Computed values

## MoNbS4 (space group Pmma)
HISS results
density of states within about 0.4 eV of the Fermi level: 0.286 states/eV per atom

## CrRu2ZnHg (space group Pmmn)
PET-OMat-S (machine-learned potential) results
volume: 15.5 Å³/atom

## Cs2InSb (space group P2_1/m), under uniaxial strain of -1% in the [010] direction
hybrid DFT (HSE06) results
calculated band gap: 0.79 eV

## Ge2ZrSnO6 (space group Pm)
SOGGA11-X results
calculated band gap: 5.59 eV

## SrTaBiO6 (space group P312)
hybrid DFT (HSE06) results
calculated smallest direct gap: 3.224 eV
hole mass (harmonic mean over directions): 5.190 m_e

## wurtzite-stannite Cu2CdSiS4, pressurized to 2.5 GPa
DFT (r2SCAN) results
median energy of the optical transitions: 5.912 eV

## MnPd11 (space group Immm), alternating spin-up and spin-down (110) planes
DFT (r2SCAN) results
density of states within about 0.4 eV of the Fermi level: 1.335 states/eV per atom
largest spin moment on one atom: 4.122 μB

## MnPtCo2 (space group P4/mmm)
rMS-RPBEl results
density of states within about 0.2 eV of the Fermi level: 0.990 states/eV per atom
mean Fermi velocity: 3.462 10⁵ m/s
spin polarisation near the Fermi level: -12.29 %
largest spin moment on one atom: 3.219 μB

## Sr2RuFeO6 (space group C2/m), under uniaxial strain of +1% in the [100] direction
PET-OMat-S (machine-learned potential) results
volume: 12.4 Å³/atom

## LaNi12B6 (space group R-3m)
SevenNet-0 (machine-learned potential) results
remark: without LO-TO splitting
highest zone-center phonon frequency: 564 cm-1

## C3H9ISn (space group P2_1/m), pressurized to 3 GPa
rVV10 results
volume: 10.8 Å³/atom

## Ir4B (space group R-3m)
DFT (r2SCAN) results
density: 19.48 g/cm³
mean distance to the nearest neighbour: 2.198 Å
lattice constant a: 5.493 Å
lattice constant c: 15.26 Å
mean distance from the Ir site to its first shell of neighbours: 2.532 Å

## YMnCuP2 (space group I-4m2)
DFT (PBEsol) results
remark: not the ground state
lattice constant a: 3.804 Å
lattice constant c: 9.906 Å
density: 6.239 g/cm³
mean distance to the nearest neighbour: 2.419 Å

## Pb3S2Te (space group P-3m1), ordered P-3m1 structure with 17% unlike-atom pairs
DFT-LDA results
remark: doubtful: it includes the strain energy of another functional's geometry
formation energy: -0.49 eV/atom

## SbS (space group P-3m1)
HSE06+D3(BJ) results
calculated band gap: 0.00 eV

## FeCo4Ni8 (space group C2/m), pressurized to 8 GPa
DFT (r2SCAN) results
density of states within about 0.4 eV of the Fermi level: 0.860 states/eV per atom
spin polarisation near the Fermi level: -67.71 %
largest spin moment on one atom: 2.974 μB

## Fe3PtNi4 (space group C2/m)
DFT (PBEsol) results
lattice constant a: 8.008 Å
lattice constant b: 3.555 Å
lattice constant c: 7.157 Å
density: 10.88 g/cm³
mean distance to the nearest neighbour: 2.467 Å
β of the conventional cell: 116.5 °

## MgCdS2 (space group P3m1), -1% biaxial strain in the (10-10) plane
DFT (r2SCAN) results
volume: 23.8 Å³/atom

## NbW2S5Te (space group Cm)
r2SCAN+D3(BJ) results
calculated band gap: 0.00 eV

## Co2RuAl4 (space group R3m)
r2SCAN+rVV10 results
remark: doubtful: the average over energy may be far from the value at the Fermi level itself, and can even change the other way
density of states within about 0.2 eV of the Fermi level: 0.492 states/eV per atom

## Pt5NiGeSi2 (space group I-4m2)
AM05 results
remark: doubtful: it includes the strain energy of another functional's geometry
formation energy: -0.59 eV/atom

## CaPdGe (space group P2_1/c), in the CaPdSi lattice
MACE-MPA-0 (machine-learned potential) results
bulk modulus: 77 GPa

## KAlTe2 (space group I4/mcm)
DFT (r2SCAN) results
bulk modulus: 21 GPa

## Zr3Co2Cu (space group P4/mmm), under biaxial strain of +1% in the (001) plane
MACE-MPA-0 (machine-learned potential) results
energy relative to the unstrained cell: 1.369 meV/atom
mean in-plane stress, positive in tension: 1.326 GPa

## NbMoIr2Co4 (space group Cmmm)
OFR2 results
calculated band gap: 0.00 eV

## In5N3As2 (space group I4/mmm)
DFT (r2SCAN) results
lattice constant a: 3.591 Å
lattice constant c: 27.37 Å
density: 7.206 g/cm³
mean distance to the nearest neighbour: 2.334 Å
shortest distance from N to its first shell of neighbours: 2.186 Å
longest distance from N to its first shell of neighbours: 2.539 Å

## GaInAl2N4 (space group C2/m), under uniaxial strain of -1.5% in the [001] direction
DFT (r2SCAN) results
volume: 9.6 Å³/atom

## RbCO (space group I4/mmm)
r2SCAN+rVV10 results
calculated smallest direct gap: 2.852 eV

## C4H6Cl10Ge4 (space group P-1)
DD-RSH-CAM results
calculated band gap: 7.34 eV

## SnSb2O6 (space group C2/c), (001) biaxial strain, ε∥ = -2.4%, ε⊥ = 0
MACE-MPA-0 (machine-learned potential) results
energy relative to the unstrained cell: 10.57 meV/atom
mean in-plane stress, positive in tension: -5.553 GPa

## PtCu6Al (space group P-6m2)
PET-OMat-S (machine-learned potential) results
elastic constant C44: 36.25 GPa
Poisson's ratio (Hill average): 0.372
longitudinal speed of sound in a polycrystal: 4.497 km/s
transverse speed of sound in a polycrystal: 2.029 km/s
elastic Debye temperature: 291.9 K

## MnAl6 (space group Cmcm), -2.25% uniaxial strain along [001]
hybrid DFT (HSE06) results
calculated band gap: 0.00 eV
lab value: unstrained MnAl6 (Cmcm): band gap = 0 eV (metallic, no gap)